First-principles data

Compound & Symmetry & Case & Theory & Remark & Result \\
\hline
Sc4AlN5 & I4/mmm, #139 & - & r²SCAN & - & volume per atom 11 Å³ per atom \\
Sc2AlBi3 & P-6m2, #187 & - & GGA-PBEsol & - & enthalpy of formation -0.3 eV atom⁻¹ \\
Ga3PSb2 & P3m1, #156 & - & SevenNet-0 (machine-learned potential) & - & volume per atom 27 Å³ per atom \\
Mn2SeTe & P-6m2 & -1.6% biaxial strain in the (0001) plane & GGA-PBE & - & volume per atom 21 Å³ per atom \\
TiSnS4 & P-3m1, #164 & at 3 GPa & PET-MAD-S 1.6+D3(BJ) (machine-learned potential) & - & volume per atom 20 Å³ per atom \\
Zr3TiO8 & I-42m, #121 & - & GGA-PBEsol & - & computed min. direct gap 3.421 eV \\
CuAlW2O8 & P2, #3 & - & MACE-MPA-0 (machine-learned potential) & without LO-TO splitting & ω_max(Γ) 785 cm-1 \\
Ga3Al5N8 & P3m1, #156 & ordering with P3m1 symmetry, 38% of pairs unlike & GGA-PBEsol & - & computed min. direct gap 3.050 eV \\
Cs2HgBiCl6 & P4/mmm, #123 & - & MACE-MPA-0 (machine-learned potential) & - & enthalpy of formation -1.4 eV atom⁻¹ \\
Mg4S2SeTe & Imma, #74 & ordering with Imma symmetry, 62% of pairs unlike & GGA-PBEsol & - & enthalpy of formation -1.2 eV atom⁻¹ \\
TiSi & Cmmm, #65 & - & r²SCAN+rVV10 & - & density of states within about 0.2 eV of the Fermi energy 0.508 states/eV per atom \\
Sr2HfTiO6 & P4/mbm, #127 & - & GGA-PBE & doubtful & hole conductivity effective mass (directional harmonic mean) 1.766 m₀ \\